Calculated properties

formula  space group  system  method  remark  result
Ca$_8$MgZnFe$_6$Si$_{16}$O$_{48}$  C2  -  r²SCAN+U  -  calculated band gap 3.08 eV
MgZn31O16S16  C2  -  r²SCANh  -  E$_{form}$ -1.31 eV atom⁻¹
Sm$_2$FeIr$_3$  R-3m  neutral vacancy on the iron sublattice  r2SCAN  4f moments left out  net magnetic moment of the vacancy supercell relative to the pristine supercell 3.03 μB
Ca4Bi2O  I4/mmm  (001) surface  r²SCAN+rVV10  -  specific surface energy 0.53 J/m2
Mg$_8$Hg$_7$GeSi$_{16}$As$_{32}$  I-4  -  r²SCANh  -  calculated band gap 0.58 eV
K$_2$PtC$_2$  P-3m1  -  r²SCAN+rVV10  -  E$_{form}$ -0.14 eV atom⁻¹
Hg$_5$Te$_4$S  R3m  -  r²SCAN+rVV10  -  Wulff shape elongation 1.1; flatness of the crystal's equilibrium form 1; percentage of total facet area from the dominant form in the equilibrium morphology 54 %; weighted surface energy γ̄ (Wulff shape) 0.239 J/m2; formation energy of a 5 nm nanoparticle -0.078 eV atom⁻¹; sphericity (Wulff construction) 0.90
ZnSc$_2$Se$_4$  Fd-3m  -  r²SCAN+rVV10  -  mean atomic volume 23.5 Å³/atom